Calculated properties

Calculations on Al on the Cd site (Al_Cd) in CdSnSbBi in R3m, no. 160 (25% Al-doped) with DFT-PBE yield a density of states N(E) averaged over approximately EF ± 0.4 eV of 0.194 states/eV per atom.